Computed values

GeOsS in #31 by r2SCAN -> formation energy -0.3 eV per atom
MgTiIn₂ in #123 by r2SCAN -> permittivity at 633 nm (ε1) 8.3, permittivity at 633 nm (ε2) 31
ZrTiCuZn in #28 by r2SCAN -> quadrupole coupling size (Ti) 8.17 MHz, highest NQR line (Ti) 1.75 MHz, field gradient Vzz (Cu) 0.81 ×10²¹ V/m², field gradient's asymmetry (Cu) 0.39, quadrupole coupling size (Cu) 4.31 MHz, highest NQR line (Cu) 2.21 MHz
C10H6CoN6NaO8 in P-1 by r2SCAN+rVV10 -> gap slope with pressure 38.6 meV/GPa, calculated gap slope with log volume -0.85 eV, calculated least direct gap slope with log volume -0.87 eV, hydrostatic bulk modulus 22.1 GPa
Sc₆RhAl₂ in #189 by r2SCAN -> volume 21 Å³ per atom
K₂LiPaO₄ in #10 by r2SCAN -> field gradient Vzz (Li) -0.184 ×10²¹ V/m², field gradient's asymmetry (Li) 0.21, quadrupole coupling size (Li) 0.178 MHz, highest NQR line (Li) 0.090 MHz, field gradient Vzz (Pa) 54.1 ×10²¹ V/m², field gradient's asymmetry (Pa) 0.46
MgInGa₄ in #71 by r2SCAN -> nearest neighbours (Ga–Ga) 2.57 Å, nearest neighbours (Mg–Ga) 2.89 Å, nearest neighbours (In–Ga) 2.94 Å
ScMnCu4Zn2 in P4/mmm by r2SCAN -> electrons per atom (filled shells, Sc 3d) 2.2, band centre from the Fermi level (filled shells, Sc 3d) -2.24 eV, electrons per atom (filled shells, Mn 3d) 5.7, band centre from the Fermi level (filled shells, Mn 3d) -3.14 eV, electrons per atom (filled shells, Cu 3d) 9.7, band centre from the Fermi level (filled shells, Cu 3d) -3.36 eV
La₃Ni₂Ru₂P₄ in #164 by r2SCAN -> states at the Fermi level 0.65 per eV per atom
SrLa₅F₁₇ in #1 by r2SCAN -> distance to the next valence band 0.00 eV
Mg₅NiPt₆ in #71 by r2SCAN -> field gradient Vzz (Ni) -8.34 ×10²¹ V/m², field gradient's asymmetry (Ni) 0.79, quadrupole coupling size (Ni) 32.7 MHz, highest NQR line (Ni) 17.9 MHz
La2ZnSnSe5 in Cmc21 by r2SCAN+rVV10 -> formation energy -1.5 eV per atom
K₂HgGeSe₄ in #121 by HSE06 -> calculated band gap 2.4 eV
KThReN₄ in #11 by r2SCAN -> energy above hull 19 meV/atom, cohesive energy 5.68 eV/atom, density 5.87 g/cm³, formation energy with spin-orbit coupling -0.888 eV/atom
Sc₂Rh₅GeB₂ in #127 by r2SCAN -> mean Bader basin volume (Sc) 9.7 Å³, mean Bader basin volume (Rh) 16.5 Å³, mean Bader basin volume (Ge) 13.9 Å³, mean Bader basin volume (B) 7.7 Å³
YScGa₆ in #123 by r2SCAN -> states at the Fermi level per eV per atom of its element (Y 4d) 0.44, states at the Fermi level per eV per atom of its element (Sc 3d) 0.59, states at the Fermi level per eV per atom of its element (Ga 4s) 0.12, states at the Fermi level per eV per atom of its element (Ga 4p) 0.26